transition-state theory on optB88-vdW//r2SCAN+rVV10 run on OH-terminated amorphous SiO2 (4.1 OH nm⁻²), tetrakis(dimethylamido)molybdenum adsorbed, in-plane cell area 1.45 nm² (remark: not checked against measurements; one patch of a glass that a learned potential made; the slab has a lower form) finished: Arrhenius desorption activation energy of the intact molecule at 250 °C = 1.50 eV, log10 k_des (k_des in s⁻¹) for desorption of the intact molecule at 150 °C = 1.8, log10 k_des (k_des in s⁻¹) for desorption of the intact molecule at 250 °C = 5.2, log10 k_des (k_des in s⁻¹) for desorption of the intact molecule at 350 °C = 7.5, log10 k_des (k_des in s⁻¹) for desorption of the intact molecule at 450 °C = 9.2